NiSi2 (space group Fm-3m), Zr on Ni's site by DFT-r2SCAN (remark: not checked against measurements) -> V_rel 22.9 Å^3, dE_f/dε for biaxial strain in the (001) plane, tension positive -141 meV/%, strain coefficient of the formation energy for uniaxial stress along [100], tension positive -42 meV/%
gas-phase dissociation EtCOOH → CH3CH2CO + OH, parent molecule: propionic acid by PBE0-D3(BJ)//ωB97X-D3(BJ) (remark: not checked against measurements) -> BDE(0 K) 4.61 eV
amorphous InGaZnO4 with 6.9 OH groups/nm², C atom (bonded to 3 H and C) of intact adsorbed acetic acid, adsorbate coverage of 0.86 per nm² by PBEsol ΔSCF on r2SCAN+rVV10 geometries (remark: its lab check passed, but had no case like this; one small patch, and a learned potential made the glass; the surface is metastable, as it has a lower form) -> C 1s core-level binding energy (CLBE, from the surface's pre-adsorption vacuum level, aligned to one measured peak) 290.40 eV
wet-etch reaction in which aqueous HF2⁻ breaks the Si-Si bond of silicon modeled as a SiH2(SiH3)-SiH3 cluster, 3 extra explicit H2O, [etchant] = 1 M, associative pathway by ωB97M-V/C-PCM//B3LYP-D4 (remark: this method missed its lab check; rough, as its top isn't a saddle) -> effective activation Gibbs energy at 25 °C (maximum rise above the lowest preceding minimum, reactants included) 105.6 kJ mol⁻¹, log₁₀(k_TST/s⁻¹) per bond (25 °C, [etchant] = 1 M) -5.7